Computed values

transition-state theory on optB88-vdW//r²SCAN+rVV10 (no better than guessing on published processes) predicts that the initial uptake of bis(ethylcyclopentadienyl)ruthenium after the inhibitor 3-hexyne (100 Pa; a layer with a one-molecule gap in each cell wherever it stays) on clean Ru(0001) vs. a-Si3N4, σ(NH2) = 4.3 nm⁻², σ(NH) = 4.3 nm⁻² (precursor at 10 Pa) (remark: r2SCAN+rVV10 missed its lab check on sticking probabilities; first steps on ideal surfaces, not a film's selectivity; one patch of a glass that a learned potential made; the slab has a lower form; this approach missed its lab check on selectivity; uptake on Ru(0001) is rough; uptake on Si3N4 is rough) has a log10[uptake rate on Ru(0001) / uptake rate on Si3N4] at 150 °C of 14.8, a log10[uptake rate on Ru(0001) / uptake rate on Si3N4] at 250 °C of 12.0 and a log10[uptake rate on Ru(0001) / uptake rate on Si3N4] at 350 °C of 10.0.